DFT results

Formula & Symmetry & Theory & Remark & C44 [GPa] & Isotropic Poisson ratio (VRH) & vL (polycrystal) [km s⁻¹] & Polycrystalline shear wave velocity [km s⁻¹] & θD^el [K] \\
\hline
MnPt5 & P4/mmm & MACE-MPA-0 (machine-learned potential) & not the ground state & 80.03 & 0.374 & 4.144 & 1.860 & 250.9 \\